Calculated properties

β-Si3N4(0001) with NH2 and NH coverages of 6.0 and 6.0 nm⁻², band of the bend of NH bonded to two Si (the 3rd highest in wavenumber of 4 such; one mode per cell) at the reacting site after the step N-H* + SiCl4 → N-SiCl3* + HCl, cell covering 1.5 square nanometres by r2SCAN+rVV10 (remark: such values missed their lab check in r2SCAN+rVV10; the product may have lower forms) → harmonic vibrational wavenumber ν̃ 1176 cm-1, harmonic vibrational frequency upon H-to-D isotopic substitution 1002 cm-1
O-adsorbed Rh(111) (θ = 24.1 O/nm², initially adsorbate-free surface), simulation cell with a 0.75 nm² cross-section parallel to the surface by r2SCAN+rVV10 (remark: a rebuilt layer, which a real surface needn't reach; from a provisional projection; r2SCAN+rVV10's magnetism here may be an artefact) → initial-state average ICOHP of the back bonds to Rh left unbroken, for surface Rh that gains 4 added O neighbors -1.28 eV, post-modification mean ICOHP of surviving Rh-Rh back bonds at surface Rh bonded to 4 added O -0.68 eV
HfO2(-111) (monoclinic, hydroxylated, 2.3 terminal OH nm⁻² + 2.3 bridging OH nm⁻²), surface Hf atom (bonded to 7 O; 1.8 Å below the adsorbate-free surface's top heavy atom) beside intact adsorbed NbCl5, surface coverage 0.76 nm⁻² by r2SCAN on r2SCAN+rVV10 geometries (remark: a bond of the surface opens) → Q_Bader of Hf (ground state) 2.67 e, Bader charge on core-ionised Hf, counting the hole's positive charge 2.82 e
wurtzite GaN (0001) slab model (space group P63mc, 6 cation layers, no substrate), 2×2 cell, adsorbates: OH⁻ (positive face) and H⁺ (negative face), coverage 4 per 35 Å² on each face by r2SCAN+rVV10 (remark: not checked against measurements; the relaxation didn't fully converge) → avg. NH–cation bond length (CN 3, negative polar face) 1.95 Å, average Bader charge of NH coordinated to 3 cations on the negatively polarized surface -1.16 e